Computed values

compound	method	remark	Ti–V pair migration energy along [1-10] (Al sites) [eV]	Ti–V pair migration energy along [11-6] (Al sites) [eV]	Ti interstitial(cy) migration barrier along [1-10] [eV]	Ti interstitial(cy) migration barrier along [11-6] [eV]
Ti diffusion along the Σ19 (331)[1-10] symmetric tilt grain boundary in fcc Al	DFT-r2SCAN	this method missed its lab check	1.18	1.49	0.96	1.34